First-principles data

According to RPBE, atomic sulfur on Ru(0001) precovered with a monolayer of H at fcc hollow sites (coverage 0.99 per nm²) has a min. d(S–Ru), adsorbate S to surface Ru of 2.32 Å.